Simulation summary

AlNO4 in P63mc, No. 186 by GGA-PBEsol (remark: doubtful) => hole mass (harmonic mean over directions) 1.683 m_e
Bi4O4TeSe in Cmmm by r2SCAN meta-GGA => hole mass (harmonic mean over directions) 0.431 m_e
B2 CsI by PBEsol+SOC => hole mass (harmonic mean over directions) 0.798 m_e
Al2PAs in R3m by GGA-PBE => hole mass (harmonic mean over directions) 0.285 m_e
AlB5N3P3 in Cm, No. 8, -2.4% biaxial strain in (001), no Poisson relaxation by GFN1-xTB (tight binding) (remark: doubtful) => hole mass (harmonic mean over directions) 0.504 m_e
W4S3Se5 in P3m1, +2% biaxial strain in the (0001) plane, other dimensions held by rev-vdW-DF2 => hole mass (harmonic mean over directions) 0.766 m_e, energy relative to the unstrained cell 11.59 meV/atom, mean in-plane stress, positive in tension 4.672 GPa
SrGa2Se4 in Cccm, +2.4% biaxial strain in the (010) plane, other dimensions held by DFT-LDA => hole mass (harmonic mean over directions) 0.671 m_e
HfO6SnZn2 in R3, No. 146, +0.8% isotropic strain within the (10-10) plane by r2SCAN meta-GGA => hole mass (harmonic mean over directions) 2.751 m_e
MoSeTe in Pm, No. 6 by GGA-PBEsol => hole mass (harmonic mean over directions) 1.744 m_e
ordered In0.5Al1.5S3 in Cm, No. 8 by GGA-PBEsol (remark: doubtful) => hole mass (harmonic mean over directions) 0.951 m_e
GeO6Si2 in C222, No. 21 by DFT-LDA (remark: doubtful) => hole mass (harmonic mean over directions) 2.722 m_e
Al2LaO6Y in P4/mmm, No. 123, +1.5% shear deformation between [110] and [001] by vdW-DF-cx => hole mass (harmonic mean over directions) 0.845 m_e
hexagonal Br3CdCs, under uniaxial strain of +1% in the [0001] direction by GGA-PBEsol (remark: doubtful) => hole mass (harmonic mean over directions) 0.923 m_e
CO2 in I-4m2, No. 119 by PBEsol+D3(BJ) => hole mass (harmonic mean over directions) 2.086 m_e
Br3CsCu2 in Cmcm, No. 63 by GGA-PBEsol => hole mass (harmonic mean over directions) 1.558 m_e
Sc2ZnO4 in R3m by r2SCAN meta-GGA => hole mass (harmonic mean over directions) 1.103 m_e
GeO4Zr in P4/nbm, No. 125 by vdW-DF-cx (remark: doubtful) => hole mass (harmonic mean over directions) 2.496 m_e
CdSnSi2O6 in C2/c, +2.4% biaxial strain in the (001) plane by TPSS => hole mass (harmonic mean over directions) 1.499 m_e
ordered Sc0.8In0.2N in Immm, No. 71 by DFT-LDA => hole mass (harmonic mean over directions) 0.460 m_e
AgCl6Li5 in P-3m1, No. 164 by WC => hole mass (harmonic mean over directions) 3.469 m_e
ordered Sc0.5In0.25Al0.25N in P2/m, No. 10 by mBJ => hole mass (harmonic mean over directions) 0.533 m_e
PbSb2O6 in R-3m by r2SCAN meta-GGA (remark: doubtful) => hole mass (harmonic mean over directions) 5.132 m_e
B2MgO6Zr in R-3, No. 148 by GLLB-SC => hole mass (harmonic mean over directions) 3.372 m_e
C2Cs2Pt in P-3m1, No. 164 by optB88-vdW => hole mass (harmonic mean over directions) 0.390 m_e